Simulation summary

Crystal  System  Functional  Remark  Result
hexagonal BN  carbon-magnesium pair (C<sub>N</sub>–Mg<sub>B</sub>), at the measured lattice, charge 0, atom: C with 2 B at 1.47 Å and 1 Mg at 2.11 Å, part of the defect  r2SCAN ΔSCF  such values missed their lab check  initial-state contribution to the C 1s core-level shift relative to substitutional C on the N site in charge state -1 4.77 eV
clean Co(0001)  C atom (bonded to 3 H and C) of intact adsorbed butanal, adsorbate coverage of 1.19 per nm²  r2SCAN ΔSCF on r2SCAN+rVV10 geometries  not checked against measurements  initial-state part of the C 1s shift (relative to C bonded to 3 H and C in gaseous butanal, after adding the adsorbate-free surface's work function) 0.74 eV
(-111)-oriented monoclinic ZrO<sub>2</sub> after surface hydroxylation (4.5 × 10¹⁴ OH/cm² in bridging sites)  C atom (bonded to 2 O and C) of intact adsorbed EtCOOH, adsorbate coverage of 0.75 per nm²  r2SCAN ΔSCF on r2SCAN+rVV10 geometries  not checked against measurements; at best metastable, as a reacted form is lower; a bond of the surface opens  initial-state part of the C 1s shift (relative to C bonded to 2 O and C in gaseous EtCOOH) 0.31 eV